Computed values

Dy₂Ni₃Si₅ (Ibam, no. 72), (021)-oriented surface, non-spin-polarized / r2SCAN / specific surface energy 1.58 J/m²
LiMgRhGa (F4̄3m, no. 216), (111)-oriented surface / r2SCAN / specific surface energy 0.97 J/m²
La₅Al₂ (C2/c, no. 15), (010)-oriented surface / r2SCAN / specific surface energy 0.83 J/m²
Mg₂RhGe₂ (C2/m, no. 12), (010)-oriented surface / r2SCAN / specific surface energy 1.08 J/m²
LiIrGa₂ (Fm3̄m, no. 225), (331)-oriented surface / r2SCAN / specific surface energy 1.05 J/m²
TiSnO4 (Cmmm), (130) surface / r2SCAN+U / specific surface energy 1.34 J/m²
Cu2CdSiS4 (I-42m), (105) surface / r2SCAN / specific surface energy 0.52 J/m²
Zr₄Ti₃ (P6₃/m, no. 176), (112̄0)-oriented surface / r2SCAN / specific surface energy 1.89 J/m²
MnGaF5 (C2/c), (10-2) surface / r2SCAN / specific surface energy 0.47 J/m²
TlBa2SbO6 (Fm-3m), (210) surface / r2SCAN / specific surface energy 1.13 J/m²
AgZnGaSe₃ (C222₁, no. 20), (110)-oriented surface / r2SCAN+rVV10 / specific surface energy 0.47 J/m²
Mg₂CdSe₃ (Cmc2₁, no. 36), (310)-oriented surface / r2SCAN+rVV10 / specific surface energy 0.53 J/m²